2H-MoSe2 (P63/mmc) with P on 1% of the Se sites (3.2×10²⁰ cm⁻³), bulk layered crystal, periodic array of neutral dopants, at the undoped r2SCAN+rVV10 lattice, no spin-orbit coupling | TASK on r2SCAN+rVV10 geometries (remark: not checked against measurements) | ratio of free-hole concentration to dopant concentration 1